HfSb2 in P4/nmm, neutral Sb-on-Hf antisite, 24-atom cell, Sb-rich | r²SCAN | E_f 1.4 eV